dissociative ionization of gaseous SeO$_{2}$F$_{2}$ by electron impact to give rearranged SeO$_{2}$F⁺, neutral F and 2 outgoing electrons was studied in B2GP-PLYP-D3(BJ)//ωB97X-D3(BJ) (remark: not checked against measurements), where its minimum energy thermochemically required for the reaction at 0 K equals 14.16 eV.

Within CCSD(T)//ωB97X-D3(BJ), the gas-phase dissociative electron attachment e⁻ + ReO3Me → ReO2Me⁻ + O (remark: not checked against measurements; a large triples correction) is found to have a minimum energy thermochemically required for the reaction at 0 K of 4.46 eV.

dissociative electron ionisation of an isolated CF$_{2}$=CH molecule into H⁺, neutral CF$_{2}$C and 2 outgoing electrons (parent molecule: 2,2-difluorovinyl radical) was studied in r2SCAN-D4//ωB97X-D3(BJ) (remark: not checked against measurements), where its minimum energy thermochemically required for the reaction at 0 K equals 18.32 eV.

the gas-phase dissociative ionization e⁻ + HfF(NMe2)3 → Hf(NMe2)3⁺ + F + 2 e⁻ was studied in B2GP-PLYP-D3(BJ)//ωB97X-D3(BJ) (remark: not checked against measurements), where its minimum energy thermochemically required for the reaction at 0 K equals 12.27 eV.

the reaction InH(NH$_{3}$)(g) + e⁻ → InH(g) + NH$_{3}$⁺(g) + 2e⁻ was studied in CCSD(T)//ωB97X-D3(BJ) (remark: not checked against measurements), where its minimum energy thermochemically required for the reaction at 0 K equals 10.48 eV.

the gas-phase dissociative ionization e⁻ + Hf(NMe2)3(OiPr) → Hf(NMe2)3 + OiPr⁺ (rearranged) + 2 e⁻ was studied in r2SCAN-D4//ωB97X-D3(BJ) (remark: not checked against measurements), where its minimum energy thermochemically required for the reaction at 0 K equals 10.83 eV.

the gas-phase dissociative ionization e⁻ + GeH2(NMe2) → GeH2⁺ (as loosely held pieces) + NMe2 + 2 e⁻ was studied in B2GP-PLYP-D3(BJ)//ωB97X-D3(BJ) (remark: not checked against measurements), where its minimum energy thermochemically required for the reaction at 0 K equals 10.93 eV.

the gas-phase dissociative ionization e⁻ + BF3(NCMe) → BF2(NCMe) + F⁺ + 2 e⁻ (NCMe: acetonitrile) was studied in ωB97M-V//ωB97X-D3(BJ) (remark: not checked against measurements), where its minimum energy thermochemically required for the reaction at 0 K equals 23.32 eV.

the gas-phase dissociative ionization e⁻ + Te(tBu) → Te⁺ + tBu + 2 e⁻ was studied in ωB97M-V//ωB97X-D3(BJ) (remark: not checked against measurements), where its minimum energy thermochemically required for the reaction at 0 K equals 10.98 eV.

the gas-phase dissociative ionization e⁻ + As(tBu)Cl2 → AsCl2 + tBu⁺ + 2 e⁻ was studied in r2SCAN-D4//ωB97X-D3(BJ) (remark: not checked against measurements), where its minimum energy thermochemically required for the reaction at 0 K equals 8.96 eV.

Within r2SCAN-D4//ωB97X-D3(BJ), the reaction SiH$_{2}$(NiPr$_{2}$)(g) + e⁻ → SiH(NiPr$_{2}$)(g) + H⁻(g) (remark: not checked against measurements) is found to have a minimum energy thermochemically required for the reaction at 0 K of 1.66 eV.

the gas-phase ion-pair formation e⁻ + PMe2(NHMe) → PMe2⁻ + NHMe⁺ (rearranged) + e⁻ was studied in CCSD(T)//ωB97X-D3(BJ) (remark: not checked against measurements), where its minimum energy thermochemically required for the reaction at 0 K equals 8.55 eV.

Within r2SCAN-D4//ωB97X-D3(BJ), the gas-phase reaction e + BF$_{2}$Cl → BFCl + F⁺ + 2e (remark: not checked against measurements) is found to have a minimum energy thermochemically required for the reaction at 0 K of 24.57 eV.

Within r2SCAN-D4//ωB97X-D3(BJ), the gas-phase dissociative electron attachment e⁻ + RhMeCl → RhCl + CH3⁻ (remark: not checked against measurements) is found to have a minimum energy thermochemically required for the reaction at 0 K of 2.34 eV.

Within PBE0-D3(BJ)//ωB97X-D3(BJ), the gas-phase ion-pair formation e⁻ + SiCl2(SMe2) → SiCl(SMe2)⁺ + Cl⁻ + e⁻ (remark: not checked against measurements) is found to have a minimum energy thermochemically required for the reaction at 0 K of 6.98 eV.

the gas-phase dissociative ionization e⁻ + AlMe3(NCMe) → AlMe2(NCMe)⁺ + CH3 + 2 e⁻ (NCMe: acetonitrile) was studied in CCSD(T)//ωB97X-D3(BJ) (remark: not checked against measurements), where its minimum energy thermochemically required for the reaction at 0 K equals 8.25 eV.

the gas-phase ion-pair formation e⁻ + SnMe3(CH2tBu) → SnMe3⁻ + CH2tBu⁺ (rearranged) + e⁻ was studied in B2GP-PLYP-D3(BJ)//ωB97X-D3(BJ) (remark: not checked against measurements), where its minimum energy thermochemically required for the reaction at 0 K equals 7.77 eV.

the gas-phase EI fragmentation MgCl(SH) + e⁻ → [Mg(SH)]⁺ + Cl + 2e⁻ was studied in CCSD(T)//ωB97X-D3(BJ) (remark: not checked against measurements), where its minimum energy thermochemically required for the reaction at 0 K equals 12.05 eV.

Within PBE0-D3(BJ)//ωB97X-D3(BJ), the reaction SiH(NH$_{2}$)$_{2}$(g) + e⁻ → Si(NH$_{2}$)$_{2}$(g) + H⁻(g) (remark: not checked against measurements) is found to have a minimum energy thermochemically required for the reaction at 0 K of 1.19 eV.

Within ωB97M-V//ωB97X-D3(BJ), dissociative electron attachment to gas-phase HfH$_{3}$(SH) producing HfH$_{3}$⁻ and SH (remark: not checked against measurements; a ground state's spin is unsure) is found to have a minimum energy thermochemically required for the reaction at 0 K of 3.89 eV.

the gas-phase ion-pair formation e⁻ + acnac → CH3NCCHC(O)CH3⁺ + CH3⁻ + e⁻ (parent molecule: the neutral radical of the 4-methylamino-3-penten-2-onato ligand) was studied in B2GP-PLYP-D3(BJ)//ωB97X-D3(BJ) (remark: not checked against measurements), where its minimum energy thermochemically required for the reaction at 0 K equals 9.52 eV.

Within PBE0-D3(BJ)//ωB97X-D3(BJ), the gas-phase dissociative ionization e⁻ + OsOCl3 → OsCl3⁺ + O + 2 e⁻ (remark: not checked against measurements) is found to have a minimum energy thermochemically required for the reaction at 0 K of 13.79 eV.

Within PBE0-D3(BJ)//ωB97X-D3(BJ), the gas-phase dissociative electron attachment e⁻ + RuCpH(CO)2 → RuCpH(CO)⁻ + CO (remark: not checked against measurements) is found to have a minimum energy thermochemically required for the reaction at 0 K of 1.16 eV.

Within CCSD(T)//ωB97X-D3(BJ), the gas-phase reaction e + TiClBr$_{2}$ → TiBr$_{2}$ + Cl⁺ + 2e (remark: not checked against measurements) is found to have a minimum energy thermochemically required for the reaction at 0 K of 17.40 eV.

the electron-induced dipolar dissociation of gaseous InF$_{3}$(C$_{2}$H$_{4}$) into F⁻ and InF$_{2}$(C$_{2}$H$_{4}$)⁺ was studied in PBE0-D3(BJ)//ωB97X-D3(BJ) (remark: not checked against measurements), where its minimum energy thermochemically required for the reaction at 0 K equals 9.01 eV.

Within r2SCAN-D4//ωB97X-D3(BJ), the gas-phase dissociative electron attachment e⁻ + iPr-fmd → (CH3)2CHNCNCH(CH3)2⁻ + H (parent molecule: the neutral radical of the N,N'-diisopropylformamidinato ligand) (remark: not checked against measurements) is found to have a minimum energy thermochemically required for the reaction at 0 K of 1.77 eV.

the gas-phase dissociative electron attachment e⁻ + ZrCl(OEt) → ZrCl⁻ + OEt was studied in CCSD(T)//ωB97X-D3(BJ) (remark: not checked against measurements; a ground state's spin is unsure; a structure keeps a stray imaginary mode), where its minimum energy thermochemically required for the reaction at 0 K equals 4.16 eV.

F atom elimination upon electron attachment to isolated NbF$_{5}$(AsH$_{3}$) yielding NbF$_{4}$(AsH$_{3}$)⁻ as fragments held weakly together was studied in B2GP-PLYP-D3(BJ)//ωB97X-D3(BJ) (remark: not checked against measurements; a ground state's spin is unsure), where its minimum energy thermochemically required for the reaction at 0 K equals 4.04 eV.

Within CCSD(T)//ωB97X-D3(BJ), the gas-phase dissociative electron attachment e⁻ + Si(vinyl)Cl2 → Si(vinyl)Cl + Cl⁻ (remark: not checked against measurements) is found to have a minimum energy thermochemically required for the reaction at 0 K of -0.35 eV.

Within r2SCAN-D4//ωB97X-D3(BJ), the gas-phase dissociative ionization e⁻ + BCl2(OtBu) → BCl(OtBu)⁺ + Cl + 2 e⁻ (remark: not checked against measurements) is found to have a minimum energy thermochemically required for the reaction at 0 K of 11.12 eV.

the gas-phase reaction e + BCl(NH$_{2}$)$_{2}$ → B(NH$_{2}$)$_{2}$ + Cl⁺ + 2e was studied in B2GP-PLYP-D3(BJ)//ωB97X-D3(BJ) (remark: not checked against measurements), where its minimum energy thermochemically required for the reaction at 0 K equals 18.12 eV.

the gas-phase dissociative ionization e⁻ + CoCl2(py) → CoCl2⁺ + pyridine + 2 e⁻ (py: pyridine) was studied in r2SCAN-D4//ωB97X-D3(BJ) (remark: not checked against measurements), where its minimum energy thermochemically required for the reaction at 0 K equals 11.29 eV.